Computed values

r2SCAN with HSE06 band edges predicts that S_i in tetragonal AgCuAl2S4 [I-42m] has a number of unpaired spins in charge state +1 of 1, a number of unpaired spins in charge state 0 of 0.00, a number of unpaired spins in charge state -1 of 1 and a number of unpaired spins in charge state -2 of 0.00. r2SCAN with HSE06 band edges predicts that V_Bi in hexagonal Bi3(TeO6)(BO3) [P63] (remark: further charges may be stable) has a number of unpaired spins in charge state +1 of 0.00, a number of unpaired spins in charge state -2 of 1 and a number of unpaired spins in charge state -3 of 0.00. r2SCAN with HSE06 band edges predicts that Ta_i in fergusonite TbTaO4 (remark: further charges may be stable) has a number of unpaired spins in charge state +5 of 0.00, a number of unpaired spins in charge state +3 of 0.00, a number of unpaired spins in charge state +2 of 1, a number of unpaired spins in charge state +1 of 0.00, a number of unpaired spins in charge state 0 of 1 and a number of unpaired spins in charge state -1 of 0.00. r2SCAN with HSE06 band edges gives Cl_O in tetragonal Ge3O4 [P42/mbc] (on the 8g position, fractional coordinates 0.33, 0.83, 0.25) a number of unpaired spins in charge state +1 of 0.00, a number of unpaired spins in charge state 0 of 1 and a number of unpaired spins in charge state -1 of 0.00. r2SCAN with HSE06 band edges gives Cu_Ti in rhombohedral Pb2ZrTiO6 [R3m] a number of unpaired spins in charge state -1 of 2, a number of unpaired spins in charge state -2 of 1 and a number of unpaired spins in charge state -3 of 0.00. r2SCAN with HSE06 band edges gives V_C in hexagonal Ba3Ir(CN)3 [P63/m] a number of unpaired spins in charge state +1 of 1, a number of unpaired spins in charge state 0 of 0.00, a number of unpaired spins in charge state -1 of 1 and a number of unpaired spins in charge state -2 of 0.00. r2SCAN+rVV10 with HSE06 band edges gives Ge_As in anorpiment (As2S3) (2i position, fractional coordinates 0.06, 0.14, 0.33) a number of unpaired spins in charge state +1 of 0.00, a number of unpaired spins in charge state 0 of 1 and a number of unpaired spins in charge state -1 of 0.00. r2SCAN with HSE06 band edges gives Cr on Mg's site in post-perovskite MgGeO3 [Cmcm] (remark: further charges may be stable) a number of unpaired spins in charge state +3 of 1, a number of unpaired spins in charge state +2 of 2, a number of unpaired spins in charge state +1 of 3 and a number of unpaired spins in charge state 0 of 4.